DFT results

At the revPBE level, the (110) face of tetragonal ZrTi2N2O (space group I4mm, #107) (4.4 Å thick film) shows a work function φ of 1.73 eV.